{"compound": "reaction RuCl2(CO)3(g) + H2(g) → Ru(s) + 3 CO(g) + 2 HCl(g)", "method": "r2SCAN+rVV10//rev-vdW-DF2", "remark": "this method missed its lab check, putting depositions too far uphill", "electronic energy of reaction [eV]": 2.43, "ΔG_rxn (200 °C, each gas at 1 bar) [eV]": 0.27, "ΔG_rxn (300 °C, each gas at 1 bar) [eV]": -0.14, "ΔG_rxn (400 °C, each gas at 1 bar) [eV]": -0.55}
{"compound": "the reaction Rh(C2H4)2Cp(g) + 49/4 O2(g) → Rh(s) + 9 CO2(g) + 13/2 H2O(g)", "method": "r2SCAN+rVV10//rev-vdW-DF2", "remark": "this method missed its lab check, putting depositions too far uphill", "electronic energy of reaction [eV]": -51.45, "ΔG_rxn (200 °C, each gas at 1 bar) [eV]": -52.29, "ΔG_rxn (300 °C, each gas at 1 bar) [eV]": -52.54, "ΔG_rxn (400 °C, each gas at 1 bar) [eV]": -52.79}
{"compound": "reaction Mo(PhMe)2(g) + 6 CH3CH2OH(g) → Mo(s) + 6 CH3CHO(g) + 7 C2H4(g)", "method": "optB88-vdW//rev-vdW-DF2", "remark": "this method missed its lab check, putting depositions too far uphill", "electronic energy of reaction [eV]": 6.20, "ΔG_rxn (200 °C, each gas at 1 bar) [eV]": 0.22, "ΔG_rxn (300 °C, each gas at 1 bar) [eV]": -0.84, "ΔG_rxn (400 °C, each gas at 1 bar) [eV]": -1.90}
{"compound": "the reaction Ir(C2H4)2(acac)(g) + 3/2 N2H4(g) → Ir(s) + 2 C2H4(g) + 3 HCN(g) + 2 CO(g) + 5 H2(g)", "system": "acac: acetylacetonate", "method": "rev-vdW-DF2", "remark": "this method missed its lab check, putting depositions too far uphill", "electronic energy of reaction [eV]": 6.48, "ΔG_rxn (200 °C, each gas at 1 bar) [eV]": -1.55, "ΔG_rxn (300 °C, each gas at 1 bar) [eV]": -2.91, "ΔG_rxn (400 °C, each gas at 1 bar) [eV]": -4.27}
{"compound": "reaction Cu(hfac)(vtms)(g) + 7/3 [AlH(CH3)2]3(g) → CuAl2(s) + Al(hfac)(CH3)2(g) + 4 Al(CH3)3(g) + vtms(g) + 7/2 H2(g)", "system": "hfac: hexafluoroacetylacetonate, vtms: vinyltrimethylsilane, SiC5H12", "method": "RPBE//rev-vdW-DF2", "remark": "this method missed its lab check, putting depositions too far uphill", "electronic energy of reaction [eV]": -0.18, "ΔG_rxn (200 °C, each gas at 1 bar) [eV]": -4.67, "ΔG_rxn (300 °C, each gas at 1 bar) [eV]": -5.53, "ΔG_rxn (400 °C, each gas at 1 bar) [eV]": -6.38}